Simulation summary

According to r2SCAN+rVV10 with HSE06 band edges, the Te vacancy in Al2SiTe [I-42d] has an unpaired electron number in the q = +2 state of 0.00, an unpaired electron number in the q = +1 state of 1 and an unpaired electron number in the q = 0 state of 0.00.

At the r2SCAN+rVV10 level, the (100) surface of TiTe4 [P4/mcc] (ending in Te over Te and Ti) shows a work function of 4.81 eV.